Simulation summary

With v2-sregTM, we obtain for Fe<sub>2</sub>PdPtTe<sub>8</sub> [C2/m, #12] (+2% biaxial strain in the (001) plane, other dimensions held) a density of states within about 0.4 eV of the Fermi level of 0.530 states/eV per atom, a spin polarisation near the Fermi level of -27.89 % and a largest spin moment on one atom of 1.209 μB.
Calculations on Ni<sub>2</sub>Cu<sub>3</sub> [Immm, #71] (+2% biaxial strain in the (100) plane) with MEAM (force field) yield a volume of 12 Å³/atom.
Calculations on Zn2SnHfO6 [R3] with SevenNet-l3i5 (machine-learned potential) yield a lowest optical phonon at the zone centre (negative if imaginary) of 67.22 cm⁻¹.
With HSE12s, we obtain for C15H7Cl2N4O2 [P21/c] (at 0.5 GPa) a theoretical band gap of 0.5 eV.
Calculations on Al<sub>2</sub>PAs [R-3m, #166] with PET-OMat-S+D3(BJ) (machine-learned potential) yield a bulk modulus of 71 GPa.
With BLYP, we obtain for TiMnRuAl [F-43m, #216] (spins tetrahedral) (remark: doubtful: it includes the strain energy of another functional's geometry) an energy relative to the parallel start of 79.03 meV per Mn atom.
With HSE06 hybrid DFT, we obtain for YPdAl<sub>5</sub> [P4/mmm, #123] a formation energy of -0.6 eV/atom.
Calculations on Au<sub>3</sub>VS<sub>3</sub>Te [R3m, #160] with HSE06 hybrid DFT yield a volume of 26 Å³/atom.